DFT results

[r2SCAN+D3(BJ)-ATM] trigonal Ga5In3S3Se5 [P3m1, No. 156], As at the Se position (AsSe) (site 5 of 5), 1 of 15 replaced: calculated occupied-unoccupied gap = 0.000 eV
[vdW-DF3-opt1] orthorhombic HfPtSi [Pnma, No. 62]: calculated occupied-unoccupied gap = 0.000 eV